compound  space group  case  method  result
KCd4Sb3  R-3m  -  r²SCAN+rVV10  E_f -0.24 eV/atom
LiVO₂F₂  P2/c  -  r²SCAN+U  theoretical Li capacity of the first oxidation plateau 105 mAh/g; Li capacity of the first reduction step 63 mAh/g
MgMn₂Ni₄Al  P4/mmm  double counting: fixed, kelvin: 600  PBEsol+DMFT at 600 K with a fixed double counting, paramagnetic  DMFT spectral gap in the paramagnetic state 0.0 eV; maximum single-axis long-lived local moment of the paramagnetic phase from DMFT 3.5 μ_B; maximum DMFT instantaneous local moment √⟨m_z²⟩ 3.67 μ_B
SbF₃ (antimony trifluoride)  P4/mbm  -  r²SCAN+D4  magnetic moment 0.00 μ_B/atom
KAlPCl₇  R3  -  GGA-PBE  atomic volume 38.5 Å³ per atom
Co8RuS8  Fm-3m  -  r²SCAN  density 5.81 g/cc; decomposition energy (negative if stable) 17 meV per atom; energy of cohesion 4.45 eV/atom; DOS at the Fermi level 0.33 per eV per atom
AgO (silver(II) oxide)  P2₁/c  -  r²SCAN  current spin polarization along the optimal direction 0.0 %; largest altermagnetic splitting between spin-up and spin-down bands 0.00 eV; mean altermagnetic band splitting 0.000 eV
Tl₃AsO₄ (thallium(I) arsenate)  P6₃  -  HSE  computed bandgap energy 3.38 eV